1. NH2NH/Pt(111) adsorption system: rev-vdW-DF2 shortest bond from adsorbate N to surface Pt 2.09 Å, N-H bond length within the adsorbate 1.03 Å, N-N bond length within the adsorbate 1.45 Å